Simulation summary

formula, system, theory, remark, "Et − Ev (+1/0), a-InGa3Zn2O8 [eV]"
interstitial oxygen near the interface between amorphous HfO2 and the underlying amorphous InGa3Zn2O8, "6.3 Å into the amorphous InGa3Zn2O8 from interface 1, bonded to 1 Ga + 1 O at charge +1, bonded to 1 Ga + 1 In + 2 Zn at charge -2", HISS, one site in one model; the same calculation in HSE06 missed its lab check, 1.70